{"formula": "rocksalt indium nitride", "case": "neutral In vacancy (VIn), indium-rich, 32 atoms/cell", "xc": "SevenNet-0 (machine-learned potential)", "formation energy [eV]": -0.29}
{"formula": "Pb₃ZrSn₂O₉", "sg": "Amm2", "xc": "PBEsol", "volume [Å³/atom]": 14.0}
{"formula": "MnS₂ (manganese disulfide)", "sg": "Pa-3", "case": "(001) surface plane, 5.5 Å thick film", "xc": "LDA", "remark": "doubtful: it includes the strain energy of another functional's geometry", "surface energy [J/m2]": 1.03}
{"formula": "InGaAlAs3", "sg": "Imm2", "xc": "HSE06@PBE", "theoretical electronic band gap [eV]": 1.21}
{"formula": "GaB₂As₃", "sg": "P3m1", "case": "Si at the Ga position (SiGa) (site 2 of 2), Si doping level: 16.7%", "xc": "r2SCAN", "density of states N(E) averaged over approximately EF ± 0.4 eV [states/eV per atom]": 0.195}
{"formula": "ZrRuO₄", "sg": "I4₁md", "xc": "SCAN", "theoretical electronic band gap [eV]": 0.00}
{"formula": "BiSbAsPO₈", "sg": "Pm", "xc": "LDA", "hole effective mass mh* harmonically averaged over directions [m0]": 0.904}
{"formula": "TiTaAl₄", "sg": "Amm2", "case": "Fe at the Al position (FeAl) (site 3 of 4), on 1 of 24 sublattice sites", "xc": "PET-OMat-S (machine-learned potential)", "substitutional energy [eV]": 0.22}